{"compound": "(Ca, Sn)-codoped w-GaN with Ca on 4.17% and Sn on 4.17% of cation sites", "system": "σ = 0, single SQS configuration, Ga44Ca2Sn2N48", "method": "r2SCAN+rVV10", "remark": "not checked against measurements", "piezoelectric coupling coefficient kt^2 [%]": 2.2}